tantalum gallium aluminum carbide (Ta4GaAlC2) (space group P-6m2, #187), P_C center, sublattice concentration 1/8 / DFT (r2SCAN) (remark: doubtful) / substitution energy 2.5 eV
Chevrel-phase Mo6BiSe8, S_Se center (4-fold site), sublattice concentration 1/16 / DFT-PBEsol / substitution energy -0.3 eV
strontium copper oxide (SrCu2O3) (space group Cmmm, #65), Sc_Cu center, sublattice concentration 1/12 / DFT (r2SCAN) / substitution energy -5.7 eV
Ba3SiO5 (space group P-43m, #215), Sb_Si center, sublattice concentration 1/4 / MACE-MPA-0 (machine-learned potential) / substitution energy 5.7 eV